Compound & Space group & System & Functional & Result \\
\hline
tetragonal Hf$_5$Pt$_4$Au & P4/mmm & lattice fixed to that of Ti$_5$Pt$_4$Au & PBEsol & elastic stiffness c33 532.6 GPa; elastic stiffness c44 176.9 GPa; ν (Hill average) 0.343; polycrystalline longitudinal sound velocity 4.902 km s⁻¹; shear sound speed (polycrystalline) 2.396 km s⁻¹; θ$_D$^el 323.5 K \\
trigonal Ba$_3$Mg$_2$Cu$_2$As$_4$ & P$\bar{3}$m1 & - & PBEsol & elastic stiffness c33 91.91 GPa; elastic stiffness c44 38.25 GPa; ν (Hill average) 0.226; polycrystalline longitudinal sound velocity 4.400 km s⁻¹; shear sound speed (polycrystalline) 2.618 km s⁻¹; θ$_D$^el 294.6 K \\
rhombohedral Ta$_2$V$_3$Rh & R$\bar{3}$m & - & HSE06 & elastic stiffness c33 415.0 GPa; elastic stiffness c44 78.40 GPa; ν (Hill average) 0.343; polycrystalline longitudinal sound velocity 5.553 km s⁻¹; shear sound speed (polycrystalline) 2.717 km s⁻¹; θ$_D$^el 369.9 K \\
trigonal CaTlO$_6$I & P312 & - & HSE06 & elastic stiffness c33 98.68 GPa; elastic stiffness c44 33.90 GPa; ν (Hill average) 0.308; polycrystalline longitudinal sound velocity 4.880 km s⁻¹; shear sound speed (polycrystalline) 2.569 km s⁻¹; θ$_D$^el 353.9 K \\
tetragonal Ti$_2$Ni$_4$SnGa & P4/mmm & - & PBEsol & elastic stiffness c33 208.3 GPa; elastic stiffness c44 51.66 GPa; ν (Hill average) 0.361; polycrystalline longitudinal sound velocity 5.431 km s⁻¹; shear sound speed (polycrystalline) 2.530 km s⁻¹; θ$_D$^el 358.3 K \\
trigonal CsGeBiBr$_6$ & P312 & - & r²SCAN & elastic stiffness c33 10.94 GPa; elastic stiffness c44 4.93 GPa; ν (Hill average) 0.358; polycrystalline longitudinal sound velocity 2.045 km s⁻¹; shear sound speed (polycrystalline) 0.961 km s⁻¹; θ$_D$^el 92.49 K \\
hexagonal TaZrSe$_2$ & P6$_3$/mmc & - & r²SCAN & elastic stiffness c33 311.7 GPa; elastic stiffness c44 8.65 GPa; ν (Hill average) 0.344 \\
PtHgF6 & R-3 & on the lattice of NiHgF6 & PBEsol & elastic stiffness c33 77.45 GPa; elastic stiffness c44 25.12 GPa; ν (Hill average) 0.406; polycrystalline longitudinal sound velocity 3.306 km s⁻¹; shear sound speed (polycrystalline) 1.315 km s⁻¹; θ$_D$^el 190.3 K \\
tetragonal Sc$_3$Ni$_2$Ag & P4/mmm & - & PBEsol & elastic stiffness c33 154.0 GPa; elastic stiffness c44 45.35 GPa; ν (Hill average) 0.328; polycrystalline longitudinal sound velocity 5.214 km s⁻¹; shear sound speed (polycrystalline) 2.638 km s⁻¹; θ$_D$^el 345.4 K \\
hexagonal Ti$_2$Mn$_3$Au & P6$_3$/mmc & - & PBEsol & elastic stiffness c33 302.4 GPa; elastic stiffness c44 64.42 GPa; ν (Hill average) 0.352; polycrystalline longitudinal sound velocity 5.729 km s⁻¹; shear sound speed (polycrystalline) 2.739 km s⁻¹; θ$_D$^el 386.6 K \\
rhombohedral Nb$_5$W$_2$ & R$\bar{3}$m & - & PBEsol & elastic stiffness c33 293.1 GPa; elastic stiffness c44 65.88 GPa; ν (Hill average) 0.395; polycrystalline longitudinal sound velocity 4.916 km s⁻¹; shear sound speed (polycrystalline) 2.052 km s⁻¹; θ$_D$^el 269.3 K \\
hexagonal Cr$_4$AuGeC$_2$ & P$\bar{6}$m2 & - & r²SCAN & elastic stiffness c33 344.6 GPa; elastic stiffness c44 70.01 GPa; ν (Hill average) 0.324; polycrystalline longitudinal sound velocity 6.006 km s⁻¹; shear sound speed (polycrystalline) 3.062 km s⁻¹; θ$_D$^el 454.9 K \\
ZnY2SnN4 & I-42m & - & PBEsol & elastic stiffness c33 141.5 GPa; elastic stiffness c44 36.37 GPa; ν (Hill average) 0.383; polycrystalline longitudinal sound velocity 5.414 km s⁻¹; shear sound speed (polycrystalline) 2.357 km s⁻¹; θ$_D$^el 317.6 K \\
rhombohedral KTlI$_2$ & R$\bar{3}$m & - & HSE06 & elastic stiffness c33 17.37 GPa; elastic stiffness c44 9.51 GPa; ν (Hill average) 0.296; polycrystalline longitudinal sound velocity 2.117 km s⁻¹; shear sound speed (polycrystalline) 1.139 km s⁻¹; θ$_D$^el 106.1 K \\
HfZrSbP & P-6m2 & on the lattice of HfZrAsP & PBEsol & elastic stiffness c33 281.2 GPa; elastic stiffness c44 172.6 GPa; ν (Hill average) 0.287; polycrystalline longitudinal sound velocity 5.684 km s⁻¹; shear sound speed (polycrystalline) 3.107 km s⁻¹; θ$_D$^el 389.5 K \\
trigonal Ca$_2$PdAu$_3$Cd$_2$ & P3m1 & - & PBEsol & elastic stiffness c33 115.5 GPa; elastic stiffness c44 26.12 GPa; ν (Hill average) 0.362; polycrystalline longitudinal sound velocity 3.395 km s⁻¹; shear sound speed (polycrystalline) 1.579 km s⁻¹; θ$_D$^el 191.9 K \\
tetragonal LaPt$_3$Ge & P4mm & - & PBEsol & elastic stiffness c33 242.0 GPa; elastic stiffness c44 61.10 GPa; ν (Hill average) 0.319; polycrystalline longitudinal sound velocity 4.042 km s⁻¹; shear sound speed (polycrystalline) 2.084 km s⁻¹; θ$_D$^el 260.9 K \\
trigonal MgPbSnTe$_3$ & P3m1 & - & BEEF-vdW & elastic stiffness c33 60.45 GPa; elastic stiffness c44 26.57 GPa; ν (Hill average) 0.270; polycrystalline longitudinal sound velocity 3.270 km s⁻¹; shear sound speed (polycrystalline) 1.836 km s⁻¹; θ$_D$^el 190.3 K \\
tetragonal Ta$_5$CoSi$_2$ & P$\bar{4}$m2 & - & PBEsol & elastic stiffness c33 450.9 GPa; elastic stiffness c44 51.81 GPa; ν (Hill average) 0.324; polycrystalline longitudinal sound velocity 4.897 km s⁻¹; shear sound speed (polycrystalline) 2.501 km s⁻¹; θ$_D$^el 335.4 K \\
tetragonal Ti$_3$WCu$_2$ & P4/mmm & - & PBEsol & elastic stiffness c33 173.9 GPa; elastic stiffness c44 72.21 GPa; ν (Hill average) 0.354; polycrystalline longitudinal sound velocity 5.094 km s⁻¹; shear sound speed (polycrystalline) 2.418 km s⁻¹; θ$_D$^el 331.3 K \\
tetragonal Sc$_5$Sb$_4$Te & I4/m & - & PBEsol & elastic stiffness c33 173.9 GPa; elastic stiffness c44 26.21 GPa; ν (Hill average) 0.263; polycrystalline longitudinal sound velocity 4.707 km s⁻¹; shear sound speed (polycrystalline) 2.671 km s⁻¹; θ$_D$^el 304.7 K \\
ScAgGe2 & P4/nmm & - & r²SCAN & elastic stiffness c33 128.6 GPa; elastic stiffness c44 47.81 GPa; ν (Hill average) 0.287; polycrystalline longitudinal sound velocity 4.700 km s⁻¹; shear sound speed (polycrystalline) 2.569 km s⁻¹; θ$_D$^el 324.8 K \\
trigonal Sc$_2$CuIn$_3$ & P3m1 & - & HSE06 & elastic stiffness c33 110.4 GPa; elastic stiffness c44 52.87 GPa; ν (Hill average) 0.242; polycrystalline longitudinal sound velocity 4.569 km s⁻¹; shear sound speed (polycrystalline) 2.667 km s⁻¹; θ$_D$^el 316.9 K \\
hexagonal MoSTe & P6$_3$mc & - & optB88-vdW & elastic stiffness c33 57.08 GPa; elastic stiffness c44 15.31 GPa; ν (Hill average) 0.238 \\
TiAgGa & P63/mmc & - & PBEsol & elastic stiffness c33 177.5 GPa; elastic stiffness c44 49.20 GPa; ν (Hill average) 0.303; polycrystalline longitudinal sound velocity 5.085 km s⁻¹; shear sound speed (polycrystalline) 2.702 km s⁻¹; θ$_D$^el 357.4 K \\
tetragonal TaRu$_2$Al$_5$ & I4/mmm & under an applied pressure of 6 GPa & PBEsol & elastic stiffness c33 234.3 GPa; elastic stiffness c44 113.6 GPa; ν (Hill average) 0.269; polycrystalline longitudinal sound velocity 6.322 km s⁻¹; shear sound speed (polycrystalline) 3.555 km s⁻¹; θ$_D$^el 486.3 K \\
rhombohedral AcOH & R$\bar{3}$m & - & r²SCAN & elastic stiffness c33 120.3 GPa; elastic stiffness c44 36.61 GPa; ν (Hill average) 0.274; polycrystalline longitudinal sound velocity 4.205 km s⁻¹; shear sound speed (polycrystalline) 2.347 km s⁻¹; θ$_D$^el 298.6 K \\
Sc2SeTe2 & R-3m & - & rVV10 & elastic stiffness c33 49.96 GPa; elastic stiffness c44 14.18 GPa; ν (Hill average) 0.243 \\
trigonal Na$_2$Ta$_2$Se$_3$S & P3m1 & - & r²SCAN & elastic stiffness c33 128.7 GPa; elastic stiffness c44 42.00 GPa; ν (Hill average) 0.231; polycrystalline longitudinal sound velocity 4.445 km s⁻¹; shear sound speed (polycrystalline) 2.629 km s⁻¹; θ$_D$^el 321.8 K \\
hexagonal BaGe$_2$ & P6/mmm & - & LDA & elastic stiffness c33 72.44 GPa; elastic stiffness c44 36.72 GPa; ν (Hill average) 0.346 \\
tetragonal CdGeS$_2$ & P4/mmm & - & GAM & elastic stiffness c33 101.7 GPa; elastic stiffness c44 32.03 GPa; ν (Hill average) 0.252; polycrystalline longitudinal sound velocity 4.595 km s⁻¹; shear sound speed (polycrystalline) 2.647 km s⁻¹; θ$_D$^el 313.0 K \\
V2GaB & P63/mmc & on the lattice of V2GaC & HSE06 & elastic stiffness c33 363.7 GPa; elastic stiffness c44 170.3 GPa; ν (Hill average) 0.249; polycrystalline longitudinal sound velocity 7.789 km s⁻¹; shear sound speed (polycrystalline) 4.503 km s⁻¹; θ$_D$^el 657.7 K \\